DFT results

1. clean Ru(0001), reaction [C2H3O2]* + AlMe2(OiPr) → Me* + [C2H3O2]AlMe(OiPr)* (AlMe2(OiPr) = isopropoxodimethylaluminium) at a full inhibitor layer of acetic acid (bound by AcOH → C2H3O2* + ½ H2; 7.6 per nm²), at a gas pressure of 10 Pa, in a 1.57 nm² simulation cell: transition-state theory on rev-vdW-DF2//r2SCAN+rVV10 (remark: not checked against measurements; with estimated vibrations) Arrhenius activation energy for reaction from the adsorbed state (250 °C) 1.88 eV, log10(k/s⁻¹) from the adsorbed state at 250 °C -5.1, log k<sub>b</sub> (base 10, backward reaction, s⁻¹) at 250 °C -1.7, log10 of the forward rate per site in s⁻¹ at 250 °C, ignoring the reverse reaction -12.4
2. reaction of the OH⁻ anion with WO<sub>2</sub>(OH)–OWO<sub>2</sub>OH (model compound for WO<sub>3</sub>) that cleaves the W–O linkage in water, 4 more waters included explicitly, 1 mol dm⁻³ etchant, proceeds by hydrolysis: r2SCAN-D4/SMD//B3LYP-D4 (remark: this method missed its lab check; the metal has fewer neighbors than in many solids, so may react far more easily than its film; the metal may hold too few waters; ωB97M-V's barriers on metals are below measured ones; forms with a further bridge, which can be much lower, were left out) ΔG‡(25 °C, largest rise from reactants or any earlier minimum) 40.7 kJ mol⁻¹, log10 of the per-bond transition state theory rate in s⁻¹ at 25 °C in 1 M etchant 5.7
3. 3C-silicon carbide, tin incorporated on the silicon sublattice (Sn<sub>Si</sub>), with 1 × 10²⁰ cm⁻³ of charge-neutral defects: PBEsol (partly with r2SCAN force constants) + T-matrix and Boltzmann transport (remark: the same calculation in r2SCAN missed its lab check; may not be converged in the phonon mesh; from a small supercell, whose images affect the defect strongly) lattice thermal conductivity at 300 K with defect scattering from the mass difference only 194 W m-1 K-1, κ<sub>lat</sub> at 300 K with the defect modeled as a pure force-constant perturbation 377 W m-1 K-1
4. Hf<sub>0.5</sub>Zr<sub>0.5</sub>O<sub>2</sub>:(Sc,Ta) in the polar Pca2₁ phase, on 3.12% and 3.12% of cation sites respectively, zero stress, one Hf<sub>15</sub>Zr<sub>15</sub>ScTaO<sub>64</sub> SQS supercell, coherent switching path through the t-phase: r2SCAN (remark: the same calculation in r2SCAN+rVV10 missed its lab check; real films switch at far lower fields) intrinsic switching field from the maximum slope of the energy path, forward 14.1 MV/cm, intrinsic coercive field from max. dE/dP along the path, backward switching 14.7 MV/cm
5. pseudomorphic Ni/Ir(110): rev-vdW-DF2 (remark: the same calculation in r2SCAN+rVV10 missed its lab check on wetting) energy change per atom on transferring metal from its unstrained bulk to monolayer 1 (negative when it wets) -0.41 eV, film growth energy per atom for monolayer 2, referenced to the relaxed bulk metal 0.17 eV, surface energy change Δγ at 1 ML, with the film metal referenced to its bulk -0.62 J m⁻², first-monolayer subsurface energy relative to the surface overlayer, per atom (negative if burial is favoured) 0.64 eV
6. the gas-phase reaction SiCl3(CH2CH2CH3) + Si(OCH3)(OSiH3)3 → Si(OSiH3)3(OSiCl2(CH2CH2CH3)) + CH3Cl, second reactant: a molecular model of a methoxy group; surface modeled: silica: PW6B95-D3(BJ)//ωB97X-D3(BJ) (remark: not checked against measurements) H(TS) − H(separated reactants) at 298 K on the singlet (S = 0) surface 209.3 kJ mol⁻¹
7. diamond cubic Si in Fd-3m, Pt on Si's site, net spin 0 μB at charge +2 and 1 μB at charge +1: DD-r2SCAN (remark: such values missed their lab check) spectral width of the emission at T = 0 K (e⁻ capture, initial q = +2) 0.10 eV
8. α-In<sub>2</sub>Se<sub>3</sub> homobilayer in the AcBbA BcCaB configuration with both tetrahedrally coordinated sides at the interface, at 1 GPa vertical pressure, sites listed from the bottom up, capitals for anions: rev-vdW-DF2 (remark: not checked against measurements; a layer's own planes slip at some shifts, so it may keep its form only by symmetry; sensitive to the choice of valence shells) interlayer distance between facing atomic planes 2.850 Å
9. monoclinic HfO2 in P21/c, Zr on Hf's site next to interstitial H, net spin 1 μB at charge 0 and 0 μB at charge -1, in a metastable form at charge 0: HSE06 (remark: one charge is never the lowest (negative U); such energies were too low in their lab check) vertical PL energy, conduction band electron captured by the defect at q = 0 1.07 eV, vertical excitation energy from the defect level to the CBM, initial charge state -1 4.73 eV
10. amorphous InGaZnO4 of low density (4.75 g/cm³), O atom (bonded to 1 In and 2 Ga; 3.22 Å from the defect) at interstitial H (charge +1; as a hydroxyl; nearest metals Zn at 2.4 Å, In at 2.5 Å, Zn at 2.6 Å, Ga at 3.3 Å and Ga at 3.7 Å): LAK on r2SCAN geometries (remark: such values missed their lab check; a learned potential made the glass) ¹⁷O QCC (C_Q) -4.61 MHz
11. O_i in a-In-Ga-Zn-O (In:Ga:Zn = 5:1:6), site that forms a peroxide in charge state 0, with one O bonded to Zn at 2.04 Å and In at 2.22 Å and the other to In at 2.36, 2.44 and 2.47 Å: DD-PBE0 (remark: a learned potential made the glass; not checked against measurements, and a related check on crystals missed; a single hole may be bound too weakly; one site in one model; includes a lasting rearrangement of the glass) correlation energy U -0.98 eV
12. Cu2O(100) with 5.6 bridging OH per nm² (a model of copper's native oxide), full inhibitor layer of bis(dimethylamino)dimethylsilane (bound by SiMe2(NMe2)2 + H* → SiC4H12N* + C2H7N), 1.43 nm² cell, 1.4 molecules per nm²: HSE06-D3(BJ)//r2SCAN+rVV10 (remark: r2SCAN+rVV10 missed its lab check on layers' densities and losses) layer-averaged reaction energy per molecule -1.43 eV, reaction energy for re-adsorption of the most weakly bound molecule -1.49 eV